compound; space group; functional; calculated least direct gap [eV]
Cu3NaK2P2; R-3m; HSE06; 1.77
PtI2Br2; Cmmm; HSE06; 1.12
ScHgCsS3; Cmcm; HSE06; 2.98
MgLi2O2; P-3m1; HSE06; 6.88